{"compound": "ordered Sn0.3125Ge0.125Si0.5625", "space_group": "P1", "system": "Ga at the Ge position (next to 1 Ge, 1 Si and 2 Sn), substitution level 1/4", "method": "DFT (LDA)", "theoretical E_gap (HOMO-LUMO) [eV]": 0.000}
{"compound": "TiTaWAl", "system": "(110) thin film, approx. thickness 12 Å, Ag instead of the outermost Al", "method": "DFT-HSE06", "theoretical band-gap energy [eV]": 0.00}